DFT results

Formula  Symmetry  Case  Functional  Remark  Electron affinity [eV]
Ca2PN3  Cmce  (001) surface, 5.6 Å film  r²SCAN  -  1.58
monoclinic ordered WS1.5Te0.5  Cm, No. 8  freestanding sheet, layer count 2  r2SCAN+D3(BJ)  doubtful  5.28
rhombohedral thallium manganese tin chloride Tl2MnSnCl6 (11-20)  R-3, No. 148  thickness t = 14.8 Å  BEEF-vdW  not the ground state  3.91
tetragonal plutonium oxyfluoride (100)  P4/nmm, No. 129  thickness t = 7.8 Å  r2SCAN+SOC  -  1.90
monoclinic NaO4I (001)  C2/c, No. 15  thickness t = 5.9 Å  revTPSS  -  5.47
tetragonal strontium gallium aluminum selenide SrGaAlSe4 (101)  P4/nbm, No. 125  thickness t = 12.0 Å  BEEF-vdW  -  4.04
orthorhombic magnesium zinc oxide Mg2ZnO3 (010)  Cmmm, No. 65  thickness t = 19.1 Å  HSE  -  2.01
tetragonal cadmium tin selenide CdSn4Se5 (100)  I4/m, No. 87  thickness t = 18.6 Å  sX-LDA  -  3.79
trigonal ordered Ga0.25Al0.75As0.25Sb0.75 (11-20)  P3m1, No. 156  thickness t = 4.3 Å  GGA-PBEsol  -  3.85
orthorhombic francium copper oxide FrCuO2 (100)  Cmcm, No. 63  thickness t = 11.0 Å  r²SCAN  -  2.51
manganese platinum selenide MnPt2Se6  -  freestanding sheet  GGA-PBEsol  -  4.91
orthorhombic AgIn2SbTe2 (100)  Cmc2_1, No. 36  thickness t = 13.7 Å  r2SCAN+D4  -  4.00
orthorhombic Al2BAs3 (010)  Imm2, No. 44  thickness t = 5.7 Å  DFT-LDA  -  4.58
tetragonal lanthanum palladium oxide La2PdO2 (100)  I4/mmm, No. 139  thickness t = 3.9 Å  GGA-PBEsol  -  2.40
monoclinic TlHfSe2Cl (010)  P2_1/m, No. 11  thickness t = 11.3 Å  HSE  -  3.58
orthorhombic calcium titanium nitride CaTiN2 (100)  Pmmn, No. 59  thickness t = 9.0 Å  r²SCAN  -  2.15